Computed values

When the aqueous acid–base equilibrium [Co(SO4)(H2O)5] ⇌ H⁺ + [Co(SO4)(OH)(H2O)4]⁻ (ligand, in any protonation state: sulfate) is calculated with ωB97M-V/SMD//B3LYP-D4 with 12 explicit outer waters (remark: this method missed its lab check; the method's mean absolute error on like measurements is 1.6 log units), the acidity constant pK_a at 25 °C is 9.5 and the ΔG°_rxn(25 °C) is 54.2 kJ mol⁻¹.
When the (213) twin interface in beta-tin is calculated with r²SCAN (remark: not checked against measurements; r2SCAN puts another bulk phase lower; a lower structure may exist; may depend on the cell's size), the work of decohesion to relaxed, pristine free surfaces is 0.65 J m-2.
When vacancy-assisted Cu migration in tantalum carbide (TaC) in Fm-3m, #225 (on C's site, paired with a vacancy of C) is calculated with optB86b-vdW on r2SCAN geometries (remark: not checked against measurements), the Eb(solute–vacancy), with Eb > 0 for attraction is 0.07 eV.
We ran r2SCAN+rVV10//rev-vdW-DF2 on CF3C(O)2CHC(CF3)O adsorbed on the Ir(111) surface (remark: the same calculation in rev-vdW-DF2 missed its lab check) and found that its formation energy w.r.t. H2O(g) + CH4(g) + HF(g) + H2(g) is 9.47 eV.
When (Zn, Sn)-codoped w-GaN with Zn on 12.5% and Sn on 12.5% of cation sites (stress-free, one quasi-random Ga36Zn6Sn6N48 cell) is calculated with r²SCAN (remark: not checked against measurements), the thickness-extensional coupling factor squared, k_t² is 1.9 %.
We ran r2SCAN+rVV10 on near-interface regular In–O bond, a-Al2O3 on a-In3GaZn2O8 (3.3 Å into the amorphous In3GaZn2O8 from interface 2, total charge 0, reaction: among the atoms of In-O + HF, a step that breaks Zn-O and O-H and forms Zn-O, Zn-O and O-H) (remark: one path at one site in one model; not checked against measurements) and found that its ΔEIS vs. neutral site + HF(g) is -1.04 eV and its final-state energy relative to the isolated neutral site and gas-phase HF is -1.38 eV.
We ran optB88-vdW//r2SCAN+rVV10 on the reaction CHO2* → CHO* + O* at a full inhibitor layer of HCOOH (bound by HCOOH → CHO2* + ½ H2; 7.6 per nm²) on clean Ru(0001) surface (1.57 nm² cell) (remark: r2SCAN+rVV10 missed its lab check on layers' densities and losses; a higher saddle may lie on the way) and found that its activation energy (E_act) is 1.97 eV.
We ran ωB97X-D3(BJ) on the TS for the homogeneous vapor-phase exchange of ligands that converts SiH3N(CH3)2 and AlI3 into SiH2IN(CH3)2 and AlHI2 (singlet path) and found that its forming Al–H bond length is 1.64 Å and its Mayer bond order of the developing aluminum–hydrogen bond is 0.53.